{"formula": "2D heterostructure PbO/SnS₂", "xc": "r2SCAN+rVV10 with HSE06 band edges", "remark": "unreliable, as it has next to no gap", "conduction band discontinuity ΔE_c (positive if higher in PbO) [eV]": 2.75}
{"formula": "CaS(100) with a cubic GeTe(100) overlayer", "xc": "r2SCAN+rVV10", "W_sep [J/m^2]": 0.662, "shortest film–substrate distance [Å]": 2.96, "potential step due to the interface dipole [eV]": 1.06}
{"formula": "BaB₂Se₆(001) with a Hf₅Ge₃(101̄0) overlayer", "xc": "r2SCAN+rVV10", "shortest film–substrate distance [Å]": 2.56, "potential step due to the interface dipole [eV]": -0.965}
{"formula": "GaS monolayer/Td-WTe₂ interface", "xc": "r2SCAN+rVV10 with HSE06 band edges", "remark": "this method failed a lab check: a barrier's change between two contacts, against spectra", "electron injection barrier [eV]": 1.17, "hole injection barrier [eV]": 2.10}
{"formula": "β-MoTe₂(001) contact on PtS₂(0001)", "xc": "r2SCAN+rVV10 with HSE06 band edges", "remark": "this method failed a lab check: a barrier's change between two metals on one substrate", "electron injection barrier [eV]": 0.418, "hole injection barrier [eV]": 0.781}
{"formula": "R-3m La2GeI2(0001) on P63mc ZnS(0001)A [4H polytype]", "xc": "r2SCAN+rVV10", "W_sep [J/m^2]": 0.307, "shortest film–substrate distance [Å]": 2.62, "potential step due to the interface dipole [eV]": 0.312}
{"formula": "CuGePSe", "sg": "Pca2₁, orthorhombic", "xc": "r2SCAN", "cell volume per atom [Å³ per atom]": 20}
{"formula": "bilayer NbSe2", "xc": "r2SCAN+rVV10", "remark": "this method failed a lab check: work of separation", "work of separation W_sep [J/m^2]": 0.376}